Calculated properties

* Si, interstitial B atom (B_{i}), charge 0, spin 1/2, about Cs symmetry, nucleus: Si with 4 Si at 2.32 to 2.35 Å, 6.67 Å from the atom with the most spin: DD-PBE0 on HSE06 geometries (remark: this charge is never the stable one; the isotropic part lacks core polarization) isotropic ²⁹Si hyperfine coupling a -16.1 MHz, axial ²⁹Si hyperfine coupling b (A∥ = a + 2b) -1.75 MHz